[r²SCAN] Sr4HfTiO8 (Pbam): net magnetic moment μ = 0.00 Bohr magnetons per atom